[r²SCAN] Pt4RhMn3 (space group I4/mmm) (remark: the magnetic order is undecided): largest atomic moment = 4.14 μB, magnetisation = 0.36 T, size of the spin polarisation at Fermi level = 21 %, lead of parallel spins over the best other order = -165 meV per magnetic atom